Calculated properties

## MgBr2 [P-3m1], (01-13) surface, ending in Br over Mg
r²SCAN+rVV10 results
surface energy: 0.24 J/m²

## Mg$_8$Ga [I4/mmm], (110) surface plane, terminated by 3 Mg, with Mg$_2$Ga beneath
r2SCAN results
surface energy: 0.81 J/m²

## CrH$_{16}$C$_8$O$_2$Br$_2$ [P$\bar{1}$], (010) surface plane, terminated by a half layer of H, with a half layer of H and HC beneath
r²SCAN+rVV10 results
surface energy: 0.16 J/m²

## tetragonal Rb$_2$TeI$_6$ [P4/mnc], (100) surface plane, I-terminated, with I and Rb$_2$TeI$_2$ beneath
r²SCAN+rVV10 results
surface energy: 0.17 J/m²

## NbCoSi [Pnma], (001) surface, ending in Nb over Si
r2SCAN results
surface energy: 3.31 J/m²

## FeNi [C2/m], (001) surface plane, Fe-terminated, with Ni beneath
r2SCAN results
surface energy: 2.46 J/m²

## V2Pd3 [I4/mmm], (103) surface, ending in half a plane of Pd over V, Pd and Pd
r2SCAN results
surface energy: 1.93 J/m²

## ZnRhF5 [C2/c], (110) surface, ending in Zn over F
r2SCAN results
surface energy: 0.51 J/m²

## ZnCrF$_6$ [R$\bar{3}$], (0001) surface plane, terminated by a half layer of Zn, with 3 F beneath
r²SCAN+U results
surface energy: 0.36 J/m²

## Ba$_2$CaIn$_2$P$_4$ [C2/m], (010) surface plane, Ba$_2$CaIn$_2$P$_4$-terminated, with Ba$_2$CaIn$_2$P$_4$ beneath
r²SCAN+rVV10 results
surface energy: 0.96 J/m²

## V$_2$S$_3$ [P$\bar{1}$], (301) surface plane, V$_2$S$_3$-terminated, with V$_2$S$_3$ beneath
r2SCAN results
surface energy: 0.75 J/m²

## Ga4SnO8 [C2/m], (71-1) surface, ending in Ga4SnO8 over Ga4SnO8
r2SCAN results
surface energy: 1.54 J/m²

## B2 ZrCo [Pm$\bar{3}$m], (100) surface plane, terminated by a half layer of Zr, with Co beneath
r2SCAN results
surface energy: 2.74 J/m²

## K$_3$NdV$_2$O$_8$ [P2$_1$/m], (100) surface plane, terminated by a half layer of K, with O beneath
r2SCAN results
surface energy: 0.40 J/m²

## Nb$_2$Rh$_2$GaSb [I$\bar{4}$2d], (001) surface plane, terminated by a half layer of Rh, with Nb$_2$GaSb beneath
r2SCAN results
surface energy: 2.29 J/m²

## LaRh3B2 [P6/mmm], (10-10) surface, ending in half a plane of LaRh over B
r2SCAN results
surface energy: 2.01 J/m²

## monoclinic InPO$_4$·2H$_2$O, (010) surface plane, terminated by H (out of OH$_2$), with a half layer of O, OH (out of OH$_2$) and PO beneath
r2SCAN results
surface energy: 0.46 J/m²

## NbCoRuZn [F$\bar{4}$3m], (100) surface plane, terminated by a half layer of CoRu, with NbZn beneath
r2SCAN results
surface energy: 2.74 J/m²

## ordered SrTe$_{0.75}$Se$_{0.25}$ [P2/c], (121) surface plane, Sr$_4$Te$_3$Se-terminated, with Sr$_4$Te$_3$Se beneath
r²SCAN+rVV10 results
surface energy: 0.44 J/m²

## Sr$_3$Ag$_2$ [R$\bar{3}$], (01$\bar{1}$2) surface plane, terminated by a half layer of Sr, with Sr and Ag beneath
r2SCAN results
surface energy: 0.61 J/m²

## Zr(SeO$_3$)$_2$ [P2$_1$/c], (001) surface plane, terminated by Se (out of SeO), with O, O (out of SeO), O, Zr, O, SeO, O, O, SeO and O beneath
r2SCAN results
surface energy: 0.30 J/m²

## cotunnite-type PbBr2 [Pnma], (100) surface, ending in Br over Br and Pb
r²SCAN+rVV10 results
surface energy: 0.39 J/m²

## ordered Sc$_{0.25}$Al$_{0.75}$N [Cm], (010) surface plane, ScAl$_3$N$_4$-terminated, with ScAl$_3$N$_4$ beneath
r2SCAN results
surface energy: 1.87 J/m²

## Ba3Pd3In [Cmcm], (010) surface, ending in 2 Ba over Pd
r2SCAN results
surface energy: 0.47 J/m²

## CsAg$_3$Se$_2$ [C2/m], (001) surface plane, Cs-terminated, with Se beneath
r²SCAN+rVV10 results
surface energy: 0.38 J/m²

## Bi$_2$TeO$_6$ [Cmce], (001) surface plane, terminated by a half layer of Bi$_2$Te, with O beneath
r2SCAN results
surface energy: 1.06 J/m²

## shandite-type Ni$_3$Tl$_2$S$_2$, (0001) surface plane, terminated by a half layer of Tl, with S beneath
r2SCAN results
surface energy: 0.33 J/m²

## Pd3Pt2Ag [P4/mmm], (101) surface, ending in Pd (out of PdPt) over Pt (out of PdPt) and PdAg
r2SCAN results
surface energy: 1.67 J/m²

## SrAs$_2$O$_6$ [P$\bar{3}$1m], (10$\bar{1}$1) surface plane, terminated by 2 O, with As beneath
r2SCAN results
surface energy: 0.74 J/m²

## Pd3Te2 [R32], (10-11) surface, ending in PdTe over Pd
r2SCAN results
surface energy: 0.55 J/m²

## Zr2ZnN [Cmcm], (010) surface, ending in Zn over Zr
r2SCAN results
surface energy: 1.66 J/m²

## CuIn$_2$AsTe$_2$ [I$\bar{4}$m2], (100) surface plane, CuIn$_2$AsTe$_2$-terminated, with CuIn$_2$AsTe$_2$ beneath
r²SCAN+rVV10 results
surface energy: 0.59 J/m²